According to r²SCAN, AgNiLa2 in R3m has a formation energy of -0.17 eV/atom.
According to PET-OMAD-S (machine-learned potential), WNb2TiN4 in P3m1 has a formation energy of -1.24 eV/atom.
According to PBEsol, AuMgLiSe2 in Pccm has a formation energy of -0.84 eV/atom.
According to HSE06+D3(BJ), CuSCO3F3 in R-3 has a formation energy of -1.29 eV/atom.
According to RPA@r²SCAN, KSnAs in R3m has a formation energy of -0.46 eV/atom.
According to PBEsol+D3(BJ), Cd3BeSe4 in I-42m has a formation energy of -0.53 eV/atom.
According to rVV10, GaAlTe3 in P21/m has a formation energy of -0.25 eV/atom.
According to r²SCAN, Mg2Ge4S3Se3 in Cm has a formation energy of -0.59 eV/atom.
At the PET-OMAD-S (machine-learned potential) level, Al2In2NAs3 in Amm2 shows a formation energy of -0.25 eV/atom.
At the r²SCAN level, CuRu2W in Cmcm shows a formation energy of 0.09 eV/atom.
According to optB88-vdW, InSc2Zn in Cmcm has a formation energy of -0.42 eV/atom.
At the r²SCAN level, rubidium hexafluoroantimonate in Fm-3m shows a formation energy of -2.79 eV/atom.
At the r²SCAN level, PbGeSe2 in P4/nmm shows a formation energy of -0.36 eV/atom.
According to MS-B86bl, NiCrF6 in R-3 (remark: not the ground state; doubtful: it includes the strain energy of another functional's geometry) has a formation energy of -2.09 eV/atom.
At the PBEsol level, Ba2SrY in Cmmm shows a formation energy of 0.15 eV/atom.
At the PBEsol+D3 level, SnKP in R3m shows a formation energy of -0.38 eV/atom.